| Crystal | Symmetry | Case | Theory | Remark | Surface energy [J/m2] |
|---|---|---|---|---|---|
| Ru1 Sc4 Zn1 | P4/mmm, No. 123 | (101) slab, 12.4 Å film | OFR2 | doubtful: it includes the strain energy of another functional's geometry | 1.61 |
| Au4 Cs1 Rb3 | R-3m, No. 166 | (10-10) slab, 8.3 Å film | AM05 | doubtful: it includes the strain energy of another functional's geometry | 0.25 |
| Ag9Cu | P4/m | (110) surface, 18.0 Å film | PET-MAD-S 1.6 (machine-learned potential) | - | 1.18 |
| Ta4CN | C2/m | (010) surface, 9.3 Å film | r²SCAN+D3(BJ) | - | 3.81 |
| Bi1 In1 | P4/nmm, No. 129 | (100) slab, 12.2 Å film | DFT (LDA) | doubtful: it includes the strain energy of another functional's geometry | 0.58 |
| Ir3 Ru1 | Pm-3m, No. 221 | (111) slab, 8.8 Å film | DFT (LDA) | doubtful: it includes the strain energy of another functional's geometry | 3.29 |
| N3 Ta2 W1 | P-6m2, No. 187 | (11-20) slab, 8.7 Å film | DFT-HSE06 | doubtful: it includes the strain energy of another functional's geometry | 2.65 |
| Cr1 W3 | Fm-3m, No. 225 | (110) slab, 6.5 Å film | SevenNet-l3i5 (machine-learned potential) | - | 3.57 |
| Ta3Ni4 | I4/mmm | (100) surface, 6.3 Å film | EAM (force field) | - | 2.19 |
| Ga2 Rh2 Sr1 | P4/nmm, No. 129 | (100) slab, 6.5 Å film | MACE-MPA-0 (machine-learned potential) | - | 1.03 |
| Hf1 N1 Ti1 | P3m1, No. 156 | (11-20) slab, 15.5 Å film | DFT-HSE06 | doubtful: it includes the strain energy of another functional's geometry | 2.32 |
| Ba3 Bi2 Na3 P1 | P-62m, No. 189 | (10-10) slab, 21.7 Å film | DFT-HSE06 | - | 0.58 |
| ZrRhCuIn | F-43m | (110) surface, 4.5 Å film | PET-OMAD-S (machine-learned potential) | - | 1.45 |
| YbAgBi | P63mc | (11-20) surface, 9.6 Å film | MACE-MPA-0 (machine-learned potential) | - | 0.64 |
| Cu1 La1 Ni1 Y1 | F-43m, No. 216 | (110) slab, 7.3 Å film | optB88-vdW | doubtful: it includes the strain energy of another functional's geometry | 1.19 |
| Cu1 Mg1 P1 | P63mc, No. 186 | (10-10) slab, 13.7 Å film | r²SCAN+rVV10 | - | 1.52 |
| S4 Se1 Sr5 | C2/m, No. 12 | (100) slab, 12.3 Å film | DFT-PBEsol | - | 1.18 |
| Al2MoO6 | P42/mnm | (100) surface, 6.7 Å film | DFT-PBEsol | - | 1.23 |
| Fe3 In1 | P63/mmc, No. 194 | (0001) slab, 8.4 Å film | WC | doubtful: it includes the strain energy of another functional's geometry | 2.23 |
| Br4 Cs2 Mg1 | I4/mmm, No. 139 | (100) slab, 13.4 Å film | DFT-PBEsol | - | 0.17 |
| Ba2 Ca1 Sr1 | F-43m, No. 216 | (110) slab, 16.6 Å film | DFT-HSE06 | doubtful: it includes the strain energy of another functional's geometry | 0.35 |
| La1 Mg1 Pd2 | R-3m, No. 166 | (10-10) slab, 7.8 Å film | optB88-vdW | doubtful: it includes the strain energy of another functional's geometry | 1.28 |
| Al5 Cu2 | I4/mmm, No. 139 | (110) slab, 9.9 Å film | DFT-HSE06 | doubtful: it includes the strain energy of another functional's geometry | 1.10 |
| O1 Rb2 | R-3m, No. 166 | (11-20) slab, 6.3 Å film | PET-OMat-S (machine-learned potential) | doubtful: the cells may differ in a second way, such as a distortion that only some of them made, so their differences needn't come from the stated change | 0.17 |